Computed values

PBEsol+SOC run on CrNi5 (F-43m, #216) (remark: not the ground state) finished: density of states within about 0.2 eV of the Fermi energy = 2.071 states/eV per atom, maximum site-projected spin moment = 2.444 μB, maximum absolute local orbital moment = 0.083 μB